First-principles data

1. 4H-SiC (space group P6_3mc, No. 186), O–H defect pair (O(C)–H(i)), 4H polytype, charge -1, C1 symmetry, local vibrational mode: the 3rd highest of 4, a bend or wag of H across its bonds to Si and Si: DFT (r2SCAN) fractional contribution of the defect's hydrogen atom to the kinetic energy of the mode 0.89, angle of the mode eigenvector to the crystallographic c axis at the defect's hydrogen atom 71 degrees
2. corundum (Al2O3), Ga–H defect pair (Ga(Al)–H(i)), charge -1, C3 symmetry, local vibrational mode: the highest of 2, mainly a stretch of Ga-H: DFT (r2SCAN) fractional contribution of the defect's hydrogen atom to the kinetic energy of the mode 0.98, angle of the mode eigenvector to the crystallographic c axis at the defect's hydrogen atom 0 degrees
3. wurtzite GaN (space group P6_3mc, No. 186), Ge–N defect pair (Ge(Ga)–N(i)), charge 0, Cs symmetry, local vibrational mode: the 2nd highest of 5, mostly of atoms other than the defect's N: DFT (r2SCAN) mode kinetic energy fraction on N at 1.43 Å from the defect's N 0.86, fractional contribution of the defect's nitrogen atom to the kinetic energy of the mode 0.04, fraction of the mode's kinetic energy on a nearby Ge atom 0.04, fraction of the mode's kinetic energy on a nearby Ga atom 0.03
4. diamond cubic Si, Pt–C defect pair (Pt(Si)–C(i)), charge +1, Cs symmetry, local vibrational mode: the highest of 2: DFT (r2SCAN) fractional contribution of the defect's carbon atom to the kinetic energy of the mode 0.84, fraction of the mode's kinetic energy on a Si atom 1.81 Å from the defect's C atom (larger fraction of 2 such atoms) 0.08, kinetic energy fraction of the mode localized on the smaller contributor of the 2 Si neighbors at 1.81 Å from the defect C 0.05, fractional contribution to the mode kinetic energy from a Si neighbour 1.84 Å away from the C of the defect 0.03, tilt of the defect C atom's oscillation direction away from ⟨110⟩ 13 degrees
5. quartz (SiO2) (space group P3_221, No. 154), C–vacancy defect pair (C(Si)–V(Si)), charge 0, C1 symmetry, local vibrational mode: the 5th highest of 5, in a phonon gap: DFT (r2SCAN) (remark: may depend on the cell's size and k-points; may lie within the host's longitudinal optical band) fractional contribution of the defect's oxygen atom to the kinetic energy of the mode 0.03, fraction of the mode's kinetic energy on one O atom 1.36 Å from the defect C atom 0.03, mode kinetic energy fraction on the 3rd-largest contributor of 3 nearby Si atoms 0.02
6. monoclinic HfO2 (space group P2_1/c, No. 14), C–Sr defect pair (C(O)–Sr(Hf)), charge -2, at a 3-fold site of O, C1 symmetry, local vibrational mode: the only one, an asymmetric Hf-C-Hf stretch: DFT (r2SCAN) fractional contribution of the defect's carbon atom to the kinetic energy of the mode 0.86